Computed values

Crystal; Case; Theory; Remark; Indium-115 quadrupolar coupling C_Q [MHz]
a-InGaZnO4; "In atom (bonded to 5 O; to 6 O without the defect; 2.73 Å from the defect) at an O vacancy holding two H (charge +2; as one H on metal and a hydroxyl; the missing O was bonded to 2 In and 1 Zn; nearest metals In at 2.0 Å, In at 2.3 Å, Zn at 2.7 Å, Ga at 3.4 Å and Ga at 3.6 Å)"; LAK on r2SCAN geometries; "such values missed their lab check, which had only other elements; a learned potential made the glass; the structure isn't a minimum in HSE06"; 117